Simulation summary

1. LiHoS<sub>2</sub> [R-3m], temperature: 300, carriers: holes, doping: 19: derived from HSE06 and from r²SCAN's bands with HSE06's correction to the gap (with spin-orbit coupling) (remark: 4f levels left out) computed electronic band gap E<sub>g</sub> with SOC included 2.71 eV